Computed values

* MgV2O2F6 (C2), neutral F interstitial, 33-atom cell: DFT (PBEsol) net spin magnetization integrated over the cell 5 μB, maximum site-projected spin moment 0.766 μB
* CsGaS3 (P21/c), Ge substituting for Ga, 1 in 8: DFT (PBEsol) net spin magnetization integrated over the cell 1 μB, maximum site-projected spin moment 0.169 μB